At the transition-state theory on optB88-vdW//r²SCAN+rVV10 (no better than guessing on published processes) level, the initial uptake of HfCl4 with no inhibitor on bare Ru(0001) versus amorphous HfO2 with 6.7 OH per nm² (precursor at 10 Pa) (remark: r2SCAN+rVV10 missed its lab check on sticking probabilities; first steps on ideal surfaces, not a film's selectivity; one patch of a glass that a learned potential made; this approach missed its lab check on selectivity; uptake on HfO2 may be too high; uptake on Ru(0001) may be too high) shows a log10 of the ratio of the uptake rate on Ru(0001) to that on HfO2 at 150 °C of 0.0, a log10 of the ratio of the uptake rate on Ru(0001) to that on HfO2 at 250 °C of 0.0 and a log10 of the ratio of the uptake rate on Ru(0001) to that on HfO2 at 350 °C of 0.0.